First-principles data

- ZrNi2Si2 (I4/mmm), under uniaxial strain of -0.75% in the [001] direction: MS1 calculated Eg 0.00 eV
- Hf2TaNbSiGe (C2/c): HSE calculated Eg 0.00 eV
- Cs2NaIrCl6 (Fm-3m), under uniaxial strain of +0.8% in the [110] direction: rev-vdW-DF2 calculated Eg 1.38 eV
- AlGe (P-1): WC calculated Eg 0.00 eV